Computed values

crystal & system & functional & ground-state q_Bader(Ge) [e] & Bader charge difference Δq of Ge (defective minus pristine crystal) [e] \\
\hline
Ge-I & H_i–As_Ge pair, at the measured lattice, charge 0, atom: Ge with 1 H at 1.60 Å, 3 Ge at 2.42 Å and 1 As at 3.05 Å, 1.6 Å from the defect & r2SCAN & 0.27 & 0.27 \\